HISS predicts that YNbN2 [P63/mmc] has a theoretical VBM–CBM gap of 0.5 eV.
HSE06 hybrid DFT predicts that the (100) surface of orthorhombic ordered CdS0.4Se0.6 [#44] (film thickness 6.3 Å) has an electron affinity (EA) of 3.8 eV.
r2SCAN meta-GGA gives a neutral Pb interstitial (Pb_i) in orthorhombic Ba3O9PbTi2 [#38] (30-atom simulation cell) a largest host-atom relaxation distance of 0.731 Å.
RS-DDH gives As substituting for O (next to 5 Li and 1 Nb) in Li3NbO4 [I-43m] (1 in 16) a theoretical HOMO-LUMO gap of 2.461 eV, a total spin magnetic moment of the cell of 1 Bohr magnetons and a largest local spin magnetic moment μ_spin of 0.375 Bohr magnetons.
PBEsol+DMFT gives Pd substituting for In in rock-salt InN [Fm-3m] (25% Pd) a largest long-lived d-shell local moment in the paramagnetic state of 0.072 Bohr magnetons and a max. d-shell μ_inst of 1.005 Bohr magnetons.
DFT (PBEsol) predicts that CoPd4Al5 [P4/mmm] has an average volume per atom of 14 Å³/atom.
DFT (PBEsol) gives monoclinic HgMg4PbSe4Te2 [#8] an ε(0) of 11.
PET-OMAD-S (machine-learned potential) gives a neutral Mo interstitial (Mo_i) in monoclinic MoS4Sn3Te4 [#8] (24 atoms per supercell, pure elements as reference) a formation enthalpy of 0.0 eV.
DFT (PBEsol) predicts that the neutral In vacancy (V_In) (site 3 of 8) in a sheet of ordered InSe0.75S0.25 (32-atom simulation cell) (remark: doubtful: the cells may differ in a second way, such as a distortion that only some of them made, so their differences needn't come from the stated change) has a total spin magnetic moment of the cell of 0.333 Bohr magnetons and a largest local spin magnetic moment μ_spin of 0.027 Bohr magnetons.
r2SCAN meta-GGA gives the (101) surface of tetragonal AlCu2Sc3 [#123] (film thickness 9.2 Å) an average nearest-neighbour interatomic distance of 2.743 Å, a film thickness t from the outermost nuclear positions of 7.803 Å and a min. internuclear distance of 2.589 Å.
DFT (PBEsol) gives the (010) surface of orthorhombic Co3Mo2Si4 [#44] (film thickness 5.8 Å) a D(E) averaged from about 0.2 eV below to about 0.2 eV above E_F of 0.725 states/eV per atom.
DFT (PBEsol) gives the (111) surface of cubic SnZr3 [#221] (film thickness 7.6 Å) a D(E) averaged from about 0.2 eV below to about 0.2 eV above E_F of 1.417 states/eV per atom.